Simulation summary

Calculations on Cr₂MnAuN (No. 25) with r2SCAN yield an electrons per atom (filled shells, N 2p) of 4.3 and a band centre from the Fermi level (filled shells, N 2p) of -5.62 eV.
With r2SCAN, we obtain for BaCaMnS₃ (No. 62) an electrons per atom (filled shells, Ba 5p) of 6.0, a band centre from the valence band top (filled shells, Ba 5p) of -12.55 eV, an electrons per atom (filled shells, Mn 3d) of 5.4, a band centre from the valence band top (filled shells, Mn 3d) of -2.38 eV, an electrons per atom (filled shells, S 3p) of 5.3 and a band centre from the valence band top (filled shells, S 3p) of -2.35 eV.
With r2SCAN, we obtain for Ca₄Cu₅Ge₃ (No. 8) an electrons per atom (filled shells, Cu 3d) of 9.8, a band centre from the Fermi level (filled shells, Cu 3d) of -3.12 eV, an electrons per atom (filled shells, Ge 4s) of 1.6, a band centre from the Fermi level (filled shells, Ge 4s) of -8.68 eV, an electrons per atom (filled shells, Ge 4p) of 3.8 and a band centre from the Fermi level (filled shells, Ge 4p) of -2.71 eV.
With r2SCAN+U, we obtain for MnP4O12 (C2/c) an electrons per atom (filled shells, Mn 3d) of 4.7, a band centre from the valence band top (filled shells, Mn 3d) of -5.23 eV, an electrons per atom (filled shells, P 3p) of 1.1, a band centre from the valence band top (filled shells, P 3p) of -6.58 eV, an electrons per atom (filled shells, O 2p) of 5.0 and a band centre from the valence band top (filled shells, O 2p) of -3.89 eV.
With r2SCAN, we obtain for BaAg₄In₂ (No. 140) an electrons per atom (filled shells, Ba 5p) of 6.0, a band centre from the Fermi level (filled shells, Ba 5p) of -14.13 eV, an electrons per atom (filled shells, Ag 4d) of 9.8, a band centre from the Fermi level (filled shells, Ag 4d) of -5.00 eV, an electrons per atom (filled shells, In 5s) of 1.5 and a band centre from the Fermi level (filled shells, In 5s) of -5.63 eV.
Calculations on Sr₂Ag₄AuGa₃ (No. 115) with r2SCAN yield an electrons per atom (filled shells, Ag 4d) of 9.8, a band centre from the Fermi level (filled shells, Ag 4d) of -5.22 eV, an electrons per atom (filled shells, Au 5d) of 9.8, a band centre from the Fermi level (filled shells, Au 5d) of -4.40 eV, an electrons per atom (filled shells, Ga 4s) of 1.5 and a band centre from the Fermi level (filled shells, Ga 4s) of -6.22 eV.
With r2SCAN, we obtain for Ag₄Zn (No. 12) an electrons per atom (filled shells, Ag 4d) of 9.9, a band centre from the Fermi level (filled shells, Ag 4d) of -4.94 eV, an electrons per atom (filled shells, Zn 3d) of 10 and a band centre from the Fermi level (filled shells, Zn 3d) of -7.71 eV.
With r2SCAN+rVV10, we obtain for In₂Ga₃As₃S₃ (No. 25) an electrons per atom (filled shells, As 4s) of 1.4, a band centre from the valence band top (filled shells, As 4s) of -10.83 eV, an electrons per atom (filled shells, As 4p) of 3.7, a band centre from the valence band top (filled shells, As 4p) of -2.85 eV, an electrons per atom (filled shells, S 3p) of 4.6 and a band centre from the valence band top (filled shells, S 3p) of -2.63 eV.
Calculations on ScZrIrZn (F-43m) with r2SCAN yield an electrons per atom (filled shells, Zn 3d) of 9.9 and a band centre from the Fermi level (filled shells, Zn 3d) of -7.60 eV.
With r2SCAN+U, we obtain for LaAcCr₂O₈ (No. 119) an electrons per atom (filled shells, La 5d) of 1.0, a band centre from the valence band top (filled shells, La 5d) of -4.53 eV, an electrons per atom (filled shells, La 4f) of 0.2, a band centre from the valence band top (filled shells, La 4f) of -3.57 eV, an electrons per atom (filled shells, Cr 3d) of 3.9 and a band centre from the valence band top (filled shells, Cr 3d) of -4.98 eV.
With r2SCAN+rVV10, we obtain for RbAuI₂Br₂ (No. 14) an electrons per atom (filled shells, Br 4p) of 5.4 and a band centre from the valence band top (filled shells, Br 4p) of -1.98 eV.
Calculations on PrMnB₄ (No. 55) with r2SCAN yield an electrons per atom (filled shells, Pr 5d) of 2.2, a band centre from the Fermi level (filled shells, Pr 5d) of -3.75 eV, an electrons per atom (filled shells, Mn 3d) of 5.6, a band centre from the Fermi level (filled shells, Mn 3d) of -2.64 eV, an electrons per atom (filled shells, B 2p) of 2.5 and a band centre from the Fermi level (filled shells, B 2p) of -3.99 eV.
Calculations on Ti₃Ta (No. 44) with r2SCAN yield an electrons per atom (filled shells, Ti 3d) of 2.9, a band centre from the Fermi level (filled shells, Ti 3d) of -1.33 eV, an electrons per atom (filled shells, Ta 5d) of 4.2 and a band centre from the Fermi level (filled shells, Ta 5d) of -1.78 eV.
With r2SCAN, we obtain for ScRh₂ (No. 227) an electrons per atom (filled shells, Sc 3d) of 1.7, a band centre from the Fermi level (filled shells, Sc 3d) of -2.37 eV, an electrons per atom (filled shells, Rh 4d) of 8.3 and a band centre from the Fermi level (filled shells, Rh 4d) of -2.87 eV.
With r2SCAN+rVV10, we obtain for cesium lead iodide dibromide (CsPbIBr₂) (No. 127) an electrons per atom (filled shells, Cs 5p) of 6.0, a band centre from the valence band top (filled shells, Cs 5p) of -7.93 eV, an electrons per atom (filled shells, Pb 6s) of 2.0, a band centre from the valence band top (filled shells, Pb 6s) of -7.18 eV, an electrons per atom (filled shells, Pb 6p) of 1.5 and an electrons per atom (filled shells, I 5p) of 5.4.
Calculations on NaCuCd₂F₈ (No. 65) with r2SCAN yield an electrons per atom (filled shells, Cu 3d) of 8.7, a band centre from the valence band top (filled shells, Cu 3d) of -3.20 eV, an electrons per atom (filled shells, Cd 4d) of 9.9, a band centre from the valence band top (filled shells, Cd 4d) of -4.79 eV, an electrons per atom (filled shells, F 2p) of 5.7 and a band centre from the valence band top (filled shells, F 2p) of -1.85 eV.
With r2SCAN+rVV10, we obtain for C₁₃H₁₀O₃S₄ (No. 2) an electrons per atom (filled shells, S 3p) of 3.8 and a band centre from the valence band top (filled shells, S 3p) of -5.05 eV.
With r2SCAN, we obtain for La₆Rh₂In (No. 12) an electrons per atom (filled shells, La 5d) of 2.2, a band centre from the Fermi level (filled shells, La 5d) of -1.55 eV, an electrons per atom (filled shells, La 4f) of 0.2, a band centre from the Fermi level (filled shells, La 4f) of -1.50 eV, an electrons per atom (filled shells, Rh 4d) of 8.2 and a band centre from the Fermi level (filled shells, Rh 4d) of -2.71 eV.
With r2SCAN+rVV10, we obtain for C₁₆H₁₄N₂O₃ (No. 2) an electrons per atom (filled shells, C 2p) of 2.7, a band centre from the valence band top (filled shells, C 2p) of -5.10 eV, an electrons per atom (filled shells, H 1s) of 0.7, a band centre from the valence band top (filled shells, H 1s) of -5.88 eV, an electrons per atom (filled shells, O 2p) of 4.5 and a band centre from the valence band top (filled shells, O 2p) of -4.21 eV.
Calculations on Pd₉AgZn₂ (No. 123) with r2SCAN yield an electrons per atom (filled shells, Pd 4d) of 9.4, a band centre from the Fermi level (filled shells, Pd 4d) of -2.52 eV, an electrons per atom (filled shells, Ag 4d) of 9.8, a band centre from the Fermi level (filled shells, Ag 4d) of -4.42 eV, an electrons per atom (filled shells, Zn 3d) of 10 and a band centre from the Fermi level (filled shells, Zn 3d) of -6.99 eV.
With r2SCAN, we obtain for La3TlC (Pm-3m) an electrons per atom (filled shells, La 5d) of 1.9, an electrons per atom (filled shells, La 4f) of 0.2, a band centre from the Fermi level (filled shells, La 4f) of -1.14 eV, an electrons per atom (filled shells, Tl 6s) of 1.4, a band centre from the Fermi level (filled shells, Tl 6s) of -6.05 eV and an electrons per atom (filled shells, Tl 6p) of 2.4.
Calculations on BaIrZn2 (Cmcm) with r2SCAN yield an electrons per atom (filled shells, Ba 5p) of 6.0, a band centre from the Fermi level (filled shells, Ba 5p) of -13.87 eV, an electrons per atom (filled shells, Ir 5d) of 8.7, a band centre from the Fermi level (filled shells, Ir 5d) of -2.19 eV, an electrons per atom (filled shells, Zn 3d) of 10 and a band centre from the Fermi level (filled shells, Zn 3d) of -7.27 eV.
With r2SCAN+rVV10, we obtain for TiSbS4 (P2/m) an electrons per atom (filled shells, Ti 3d) of 2.6, a band centre from the Fermi level (filled shells, Ti 3d) of -3.02 eV, an electrons per atom (filled shells, Sb 5s) of 1.6, a band centre from the Fermi level (filled shells, Sb 5s) of -9.71 eV, an electrons per atom (filled shells, Sb 5p) of 2.4 and an electrons per atom (filled shells, S 3p) of 4.6.
With r2SCAN, we obtain for CaMnSi (No. 129) an electrons per atom (filled shells, Mn 3d) of 5.6, a band centre from the valence band top (filled shells, Mn 3d) of -3.35 eV, an electrons per atom (filled shells, Si 3p) of 4.0 and a band centre from the valence band top (filled shells, Si 3p) of -2.47 eV.